Computed values

| Crystal | System | Theory | Remark | Base-10 logarithm of the reaction probability per incident gas molecule at 300 °C, if not blocked by the layer |
|---|---|---|---|---|
| reaction Mo((CH3)3CN)2(N(CH3)2)2* → Mo((CH3)3CN)2(CH3NCH2)(N(CH3)2)* + H* on Mo(110) precovered with 1.1 (CH3)3CN per nm² | simulation cell of 1.75 nm² in the surface plane | harmonic transition-state theory on r2SCAN+rVV10//rev-vdW-DF2 | the same calculation in rev-vdW-DF2 missed its lab check on clean surfaces' barriers; may be too fast, as any rise to the separated fragments isn't counted | 0.0 |